DFT results

Calculations on the iridium ruthenium oxide IrRu$_{3}$O$_{8}$ in R$\bar{3}$ with r²SCAN yield an energy of mixing ΔE$_{mix}$ (reference states: RuO$_{2}$ and IrO$_{2}$, both in space group Pa$\bar{3}$) of -12.59 meV atom⁻¹. With DFT-LDA, we obtain for the iridium ruthenium oxide IrRuO$_{4}$ in P2$_{1}$/c (remark: doubtful: it includes the strain energy of another functional's geometry) an energy of mixing ΔE$_{mix}$ (reference states: RuO$_{2}$ and IrO$_{2}$, both in space group Pa$\bar{3}$) of -12.68 meV atom⁻¹.